First-principles data

We ran r2SCAN on Ca2Pd2In (Cmmm) and found that its principal EFG component V_zz at the Ca site is 2.05 ×10²¹ V/m², its EFG asymmetry parameter η at the Ca site is 0.64, its Ca quadrupolar coupling magnitude is 2.03 MHz, its frequency of the uppermost Ca NQR line is 0.415 MHz, its principal EFG component V_zz at the Pd site is 8.73 ×10²¹ V/m² and its EFG asymmetry parameter η at the Pd site is 0.78.
When Sr2Mg6Si3 (P-62m) is calculated with r2SCAN, the ρ × λ (worst axis) is 66.6 ×10⁻¹⁶ Ω m².
We ran r2SCAN on SrHfZr2N4 (R3m) and found that its imaginary dielectric function ε_2 (interband only) at 3 eV is 1.8 and its imaginary dielectric function ε_2 (interband only) at 5 eV is 4.9.
When Rb2TlMo3F12 (C2/m) is calculated with r2SCAN+U shifted to the HSE06 gap, the E_onset (direct absorption, α = 1/μm) is 4.21 eV, the calculated optical absorption onset relative to E_g is 0.80 eV, the E_onset (direct absorption, α = 10/μm) is 5.78 eV, the direct absorption coefficient at 589 nm is 0.00 per μm and the ideal solar cell efficiency η (thickness L = 0.5 μm, direct absorption) is 0.0 %.
When UIrGe (Pnma) is calculated with r2SCAN, the formation energy per atom is -0.8 eV per atom.
We ran r2SCAN on Sr2Pd4AgSb3 (P-4m2) and found that its cell volume per atom is 23 Å3/atom.
When BaRh3P2 (C2/m) is calculated with r2SCAN, the 5p orbital population per Ba atom (occupied states) is 6.0, the mean energy of the filled barium 5p states measured from the Fermi level is -13.83 eV, the 4d orbital population per Rh atom (occupied states) is 8.3, the mean energy of the filled rhodium 4d states measured from the Fermi level is -3.11 eV, the 3p orbital population per P atom (occupied states) is 3.6 and the mean energy of the filled phosphorus 3p states measured from the Fermi level is -4.66 eV.
We ran r2SCAN+U on SmCoO3 (Pnma) and found that its Co–O nearest-neighbor distance is 1.92 Å and its Sm–O nearest-neighbor distance is 2.30 Å.
We ran r2SCAN+rVV10 on Cs4NaCuO2Se (P4/mmm) and found that its energy spacing of the two uppermost valence bands is 0.00 eV.
When Gd2UN4 (Pbam) is calculated with r2SCAN, the hole effective mass along c is 1.2 m_e, the hole effective mass along b is 1.2 m_e and the hole eff. mass (a direction) is 1.9 m_e.
When ZrAuZn (P-6m2) is calculated with r2SCAN, the bulk modulus is 132 GPa.
When BaInSb (Cm) is calculated with r2SCAN+rVV10, the average volume of barium atoms by Bader partitioning is 30.1 Å^3, the average volume of indium atoms by Bader partitioning is 30.6 Å^3 and the average volume of antimony atoms by Bader partitioning is 43.8 Å^3.